We ran WC on Cs2CaI2Cl2 (I4/mmm) and found that its E_f is -2.14 eV atom⁻¹.
We ran DFT-PBEsol on a two-dimensional crystal of In3GaTe4 and found that its E_f is -0.27 eV atom⁻¹.
We ran DFT (r2SCAN) on RhGa4 (P-421c) and found that its E_f is -0.29 eV atom⁻¹.
We ran hybrid DFT (HSE06) on Ca2Pt2Cd (Immm) (remark: doubtful: it includes the strain energy of another functional's geometry) and found that its E_f is -0.88 eV atom⁻¹.
We ran MACE-MPA-0 (machine-learned potential) on NiPtBi2 (P-3m1) and found that its E_f is -0.18 eV atom⁻¹.
When Fe3Al2Si3 (P-1) is calculated with MS2 (remark: doubtful: it includes the strain energy of another functional's geometry), the E_f is -0.36 eV atom⁻¹.
When Y6Rh5Pd (Cmmm) is calculated with DFT-PBEsol, the E_f is -0.81 eV atom⁻¹.
We ran r2SCAN+rVV10 on SnGe3Te4 (Amm2) and found that its E_f is -0.01 eV atom⁻¹.
When Zn4STe3 (P-43m) is calculated with DFT-PBEsol, the E_f is -0.46 eV atom⁻¹.
When Hf3GeN2 (P63/mmc) is calculated with hybrid DFT (HSE06), the E_f is -1.34 eV atom⁻¹.
We ran DFT-PBEsol on Mg3VRh4 (P4/mmm) and found that its E_f is -0.42 eV atom⁻¹.
When Cs2PdSe2 (Pbam) is calculated with vdW-DF3-opt1, the E_f is -0.95 eV atom⁻¹.
When Re6Fe6AlGa3 (Fmm2) is calculated with DFT-PBEsol, the E_f is 0.11 eV atom⁻¹.
We ran DFT-PBEsol on Sn4Si4CGe7 (Cm) and found that its E_f is 0.20 eV atom⁻¹.
When Ba5Ga2Bi5 (C2/m) is calculated with DFT-PBEsol, the E_f is -0.75 eV atom⁻¹.
We ran rMS-RPBEl on PbFe2SnO6 (Pmn21) (remark: not the ground state; doubtful: it includes the strain energy of another functional's geometry) and found that its E_f is -1.02 eV atom⁻¹.
We ran DFT (LDA) on a two-dimensional crystal of CaSn2O3 (Pnma) (1L) (remark: doubtful: it includes the strain energy of another functional's geometry) and found that its E_f is -2.11 eV atom⁻¹.
We ran DFT (LDA) on IrPdGe2 (Pmn21) (remark: doubtful: it includes the strain energy of another functional's geometry) and found that its E_f is -0.46 eV atom⁻¹.
We ran hybrid DFT (HSE06) on NiPdPt6Ge4 (Pm) and found that its E_f is -0.53 eV atom⁻¹.
When BaAuSn (P63/mmc) is calculated with DFT (r2SCAN), the E_f is -0.77 eV atom⁻¹.
We ran DFT (LDA) on a two-dimensional crystal of SrTl2O2 (R-3m) (1L) (remark: doubtful: it includes the strain energy of another functional's geometry) and found that its E_f is -1.66 eV atom⁻¹.
When Ni5Ag3 (Cmmm) is calculated with DFT (LDA), the E_f is 0.27 eV atom⁻¹.
When Zn2Sn2PBi3 (C2) is calculated with DFT-PBEsol, the E_f is 0.06 eV atom⁻¹.
We ran rVV10 on NbW2S5Te (Cm) and found that its E_f is -0.82 eV atom⁻¹.
We ran DFT (LDA) on PbSnSTe (Cm) (remark: doubtful: it includes the strain energy of another functional's geometry) and found that its E_f is -0.45 eV atom⁻¹.
When Ta8V3Mo (I4mm) is calculated with DFT-PBEsol, the E_f is -0.01 eV atom⁻¹.
We ran DFT (LDA) on Zr3Ir2RhIn3 (P-62m) (remark: doubtful: it includes the strain energy of another functional's geometry) and found that its E_f is -0.69 eV atom⁻¹.
When Ba2CaGa2P4 (C2/m) is calculated with DFT (r2SCAN), the E_f is -1.04 eV atom⁻¹.
When Rb2Se5 (C2/m) is calculated with revTPSS (remark: doubtful: it includes the strain energy of another functional's geometry), the E_f is -0.63 eV atom⁻¹.
We ran DFT-PBEsol on YSc5Ga6O18 (P3) and found that its E_f is -2.82 eV atom⁻¹.
We ran r2SCAN+rVV10 on CoAuIn3 (P3m1) and found that its E_f is -0.06 eV atom⁻¹.
When ZrAuGa (Pnma) is calculated with r2SCAN+D3(BJ), the E_f is -0.69 eV atom⁻¹.